compound	symmetry	method	result
Rh₂Ni₆Cr₃	No. 2	r²SCAN	volume 11.8 Å³/atom
Sc5IrGa2	I4/mcm	r²SCAN	interband ε2 (0.5 eV) 73; interband ε2 (0.75 eV) 62; interband ε2 (1 eV) 41; interband ε2 (1.25 eV) 33; interband ε2 (1.5 eV) 22; interband ε2 (2 eV) 14